Q: What does MACE-MPA-0 (machine-learned potential) give for Cu$_2$CoSe$_3$ (P$\bar{6}$m2, no. 187)?
A: The volume is 19.8 Å³/atom.

Q: What does DFT (LDA) give for AgGaSeS (I2$_1$2$_1$2$_1$, no. 24)?
A: The volume is 22.0 Å³/atom.